DFT results

| compound | space group | method | remark | result |
|---|---|---|---|---|
| AlCuMn | P4/nmm, tetragonal | r2SCAN | With all its spins parallel, the crystal lies 31 meV per spin above this order in r2SCAN, which is far more than in the model. So its spins don't follow the model, and none of these values can be relied on | mean spins with what they induce (Mn) 3.18 μB |
| IrAgSr₂O₆ | P-1, triclinic | r2SCAN | - | mean spins with what they induce (Ag) 0.50 μB; mean spins with what they induce (Ir) 2.49 μB |
| melilite-type MnSr₂Ge₂OS₆ | - | r2SCAN | - | mean spins with what they induce (Mn) 5 μB |
| Ru₄MgSr₁₀O₂₀ | I4/m, tetragonal | r2SCAN | With all its spins parallel, the crystal lies 35 meV per spin above this order in r2SCAN, which is far less than in the model. So its spins don't follow the model, and none of these values can be relied on | mean spins with what they induce (Ru) 2.21 μB |
| ZrMnO₃ | R-3, rhombohedral | r²SCAN+U | - | mean spins with what they induce (Mn) 5 μB |
| FeCu₂Ba₂O₆ | C2/m, monoclinic | r2SCAN | - | mean spins with what they induce (Fe) 1.99 μB |
| CoSrO₂Br | Cmcm, orthorhombic | r2SCAN | - | mean spins with what they induce (Co) 1.91 μB |
| Co₂MgGe | Fm-3m, cubic | r2SCAN | With all its spins parallel, the crystal lies 49 meV per spin above this order in r2SCAN, which is far less than in the model. So its spins don't follow the model, and none of these values can be relied on | mean spins with what they induce (Co) 0.65 μB |
| FeMnBaAs₂ | I-4m2, tetragonal | r2SCAN | - | mean spins with what they induce (Mn) 3.98 μB; mean spins with what they induce (Fe) 3.31 μB |
| Rh₂La₂O₇ | Fd-3m, cubic | r2SCAN | - | mean spins with what they induce (Rh) 1 μB |
| MnCuCl₄ | P2/m, monoclinic | r2SCAN | - | mean spins with what they induce (Mn) 3.99 μB |
| Mn₂CaO₄ | Fddd, orthorhombic | r2SCAN | - | mean spins with what they induce (Mn) 3.92 μB |
| A-site-ordered perovskite Fe₄Cu₃LaO₁₂ | - | r2SCAN | - | mean spins with what they induce (Fe) 4.68 μB |
| BaLaFeO4 | Pnma | r2SCAN | - | mean spins with what they induce (Fe) 4.87 μB |
| MnKCsBr₄ | P2₁/m, monoclinic | r²SCAN+U+rVV10 | - | mean spins with what they induce (Mn) 5 μB |
| ReTl₂F₇ | C2/c, monoclinic | r2SCAN | - | mean spins with what they induce (Re) 2 μB |